Calculated properties

## tetragonal Rb2NaPbF6 in I4/m
r2SCAN results
formation energy: -2.70 eV/atom

## SrPb(CN2)Cl2 in Cm
r2SCAN results
average Bader volume per Sr atom: 18.4 Å^3
average Bader volume per Pb atom: 23.8 Å^3
average Bader volume per C atom: 6.5 Å^3
average Bader volume per N atom: 17.4 Å^3
average Bader volume per Cl atom: 32.0 Å^3

## CaMgZn in Pnma
r2SCAN results
bare Drude plasma energy: 4.52 eV
unscreened plasma energy (minimum over polarisation directions): 3.85 eV
ħω of the lowest plasmon: 10.80 eV
localized surface plasmon resonance quality factor −ε_1/ε_2 at 633 nm: 1.8
total solar absorptance of an opaque surface: 22 %
luminous transmittance T_lum for a 10 nm thin film: 39 %

## cubic TiNbMnFe in F-43m
r2SCAN results
C11: 432 GPa
C12: 111 GPa
C44: 81.6 GPa

## tetragonal Ti2CoPt in P4/mmm
r2SCAN results
bare Drude plasma energy: 3.74 eV
unscreened plasma energy (minimum over polarisation directions): 2.32 eV
ħω of the lowest plasmon: 13.61 eV
localized surface plasmon resonance quality factor −ε_1/ε_2 at 633 nm: 0.00
total solar absorptance of an opaque surface: 41 %
luminous transmittance T_lum for a 10 nm thin film: 25 %

## MgRuCuGa in Pmmm, 99Ru Mössbauer spectrum
r2SCAN results
ruthenium isomer shift referenced to metallic ruthenium: -0.59 mm/s
Ru quadrupole coupling constant: -0.11 mm/s
electric field gradient V_zz at Ru: -1.45 ×10²¹ V/m²
asymmetry parameter of the electric field gradient at Ru: 0.80

## orthorhombic Al2Po3 in Imm2
r2SCAN+rVV10 shifted to the HSE06 gap results
RI at 589 nm (along a): 3.24
index of refraction for b-polarized light (589 nm): 3.62
c-axis refractive index at 589 nm: 3.73

## monoclinic Sr3MgGe2O8 in C2/c
r2SCAN results
average Bader volume per Sr atom: 16.5 Å^3
average Bader volume per Mg atom: 4.6 Å^3
average Bader volume per Ge atom: 7.6 Å^3
average Bader volume per O atom: 15.0 Å^3

## orthorhombic Ca2NiSi3 in Fmmm
r2SCAN results
C11: 196 GPa
C12: 29.1 GPa
C13: 59.1 GPa
C22: 105 GPa
C23: 29.3 GPa
C33: 197 GPa

## tetragonal Ac2H5 in I41/amd
r2SCAN results
bare Drude plasma energy: 2.42 eV
unscreened plasma energy (minimum over polarisation directions): 1.97 eV
ħω of the lowest plasmon: 8.59 eV
total solar absorptance of an opaque surface: 72 %
luminous transmittance T_lum for a 10 nm thin film: 62 %
spectral width of the hyperbolic regime: 0.08 eV

## tetragonal CoPO4 in I-4
r2SCAN+U results
valence-band separation E_v1 − E_v2 within the VBM spin channel: 0.20 eV

## monoclinic Ni4Au2Si7 in C2/m
r2SCAN results
intraband plasma frequency: 4.04 eV
v_F,rms: 8.04 ×10⁵ m/s
ρ_0 × λ: 25.2 ×10⁻¹⁶ Ω m²
lowest plasma frequency ω_p: 2.49 eV
maximum plasma energy ħω_p: 5.77 eV
ρλ product along the best axis: 12.7 ×10⁻¹⁶ Ω m²

## tetragonal CuAg2 in P4/nmm
r2SCAN results
ε_1 at 633 nm: -15
imaginary part of the dielectric function at 633 nm: 3.0

## triclinic Au(O2)F4 in P-1
r2SCAN+rVV10 results
O spin moment magnitude (with SOC): 0.34 μB
spin contribution to the total magnetic moment with SOC: 1.04 μB per formula unit

## trigonal Zr2Mn in P-3m1
r2SCAN results
intraband plasma frequency: 2.19 eV
v_F,rms: 2.33 ×10⁵ m/s
ρ_0 × λ: 26.9 ×10⁻¹⁶ Ω m²
lowest plasma frequency ω_p: 1.84 eV
maximum plasma energy ħω_p: 2.34 eV
ρλ product along the best axis: 22.4 ×10⁻¹⁶ Ω m²

## triclinic C30H20Co2N6O8 in P-1
r2SCAN+rVV10 results
formation energy: -0.26 eV/atom

## Y4CTe2S in P2/m
r2SCAN results
nearest-neighbour bond length d(Y–C): 2.52 Å
nearest-neighbour bond length d(Y–S): 2.76 Å
nearest-neighbour bond length d(Y–Te): 3.02 Å

## tetragonal Rh9Ir2Pt in P4/mmm
r2SCAN results
shear modulus μ: 166 GPa
Young's modulus E: 419 GPa
Poisson's ratio: 0.27
crystallographic density D_x: 15 g/cm^3
K: 297 GPa
elastic anisotropy index Aᵁ: 0.23

## tetragonal Sc2CoPtC in P4/mmm
r2SCAN results
electric field gradient V_zz at Sc: -7.16 ×10²¹ V/m²
asymmetry parameter of the electric field gradient at Sc: 0.10
Sc quadrupolar coupling constant C_Q (absolute value): 38.1 MHz
highest NQR transition frequency for Sc: 8.16 MHz
electric field gradient V_zz at Co: -13.0 ×10²¹ V/m²
asymmetry parameter of the electric field gradient at Co: 0.00

## hexagonal CaAu2Zn3 in P6/mmm
r2SCAN results
N(E_F) including spin-orbit coupling: 0.36 per eV per atom

## orthorhombic TlBeMnTe3 in Cmcm
r2SCAN+rVV10 results
m(Mn): 4.11 μB

## orthorhombic Y2ZnIn3 in Fmmm
r2SCAN results
ε_1 at 633 nm: 4.7
imaginary part of the dielectric function at 633 nm: 23

## 1T-CrTe2
r2SCAN+rVV10 results
volume-normalised absorption cross-section of a small spherical particle in water over 400–700 nm: 16 μm²/μm³
volume-normalised absorption cross-section of a small spherical particle in water over 700–1350 nm: 12 μm²/μm³

## tetragonal ordered Zr1.5Ti0.5Zn in P4/mmm
r2SCAN results
N_4d(E_F) of Zr in states/(eV·Zr atom): 0.80
N_3d(E_F) of Ti in states/(eV·Ti atom): 0.76
N_3d(E_F) of Zn in states/(eV·Zn atom): 0.012